Calculated properties

Mg₃RhPd₂Ga₃ (space group P-62m), Cd incorporated on the Mg sublattice, substitution level 1/9 by PBEsol => D(E) averaged from about 0.4 eV below to about 0.4 eV above EF 0.410 states/eV per atom